Within r2SCAN meta-GGA, an extra Y atom in hydrogenated amorphous silicon carbonitride (SiCN:H) with 21% H (charge +1, mean over cells' lowest sites) (remark: this method missed its lab check; the glass is a bond-switching model; the guest binds to a flaw of the glass in some cells) is found to have a distance between Y and the closest atom of 2.12 Å.